Compound; System; Theory; Remark; Band position (harmonic approximation) [1/cm]; Harmonic wavenumber with deuterium substituted for hydrogen [1/cm]
Q³ α-cristobalite SiO2(101) surface (4.9 SiOH nm⁻²); "band of the Si-O stretch of O bonded to La and Si (the lower in wavenumber of 2 such; one mode per cell) at the reacting site before the step La-O-H* + HfCl4 → La-O-HfCl3* + HCl (earlier: LaCp3 binds at O-H and loses Cp as CpH, then H2O replaces the grafted group's Cp with OH, releasing CpH (twice)), lateral cell size 1.6 nm²"; r2SCAN+rVV10; "such values missed their lab check in r2SCAN+rVV10; other bonds also changed, which the equation doesn't show"; 1030; 1029